First-principles data

Cd$_{2}$Mg$_{2}$CsAs$_{3}$ (Pmmm) by DFT (LDA) => computed direct gap E$_{g}$,dir 0.542 eV